DFT results

- TiVPd2Si2 (P21/m): r2SCAN meta-GGA V/N 14.4 Å^3/atom
- La2NiO5 (P21/c): r²SCAN+U V/N 13.0 Å^3/atom
- VGa (P4/mmm): r2SCAN meta-GGA V/N 14.0 Å^3/atom
- NbCrMnGaC2 (P-6m2): DFT (PBEsol) V/N 11.1 Å^3/atom
- Cu2Zn3O4 (Pc): r2SCAN meta-GGA V/N 11.9 Å^3/atom
- ZrTa2O7 (Pnma): r²SCAN+rVV10 V/N 12.2 Å^3/atom
- LiCo3C (Pm-3m): r2SCAN meta-GGA V/N 10.6 Å^3/atom
- Ni5H4 (R-3m): r2SCAN meta-GGA V/N 6.7 Å^3/atom